Computed values

Compound, Space group, Method, Polycrystalline shear wave velocity [km s⁻¹], Elastic Debye temperature θD [K]
RhIr5Si4, C2/m, MACE-MPA-0 (machine-learned potential), 2.675, 367.1
AlAuSe2, P2/c, PBEsol, 1.831, 219.7
Al2ScCu3O6, C2/m, r2SCAN, 3.826, 576.5
In2NaCsBr4, P2/m, HSE06, 1.196, 118.0
NbTa3As4P4, P1, PET-MAD-S 1.6 (machine-learned potential), 3.157, 404.6
Al3RuFe2, P4/mmm, PBEsol, 4.051, 583.4
ZnCdMg2Se2S2, Amm2, MACE-MPA-0 (machine-learned potential), 2.212, 252.6
Ga2AlNP2, I-4m2, PBEsol, 3.769, 486.6
LuYO4, C2/m, MACE-MPA-0 (machine-learned potential), 2.867, 410.3
AuNi5, P4/mmm, PBEsol, 2.593, 382.9
Al6AsSb5, P3m1, PBEsol, 2.688, 293.0
Zn3MgS2Te2, C2, MACE-MPA-0 (machine-learned potential), 2.198, 248.9
Ca6SSe3Te2, C2/m, PBEsol, 2.826, 311.7
AlGaCuHf, Pmmm, r2SCAN, 2.968, 391.9
Ga2Co3FeCr2C2, Fmmm, SevenNet-0 (machine-learned potential), 2.874, 434.3
Mg4SnGeO8, F-43m, rigid-ion Morse (force field), 3.722, 557.4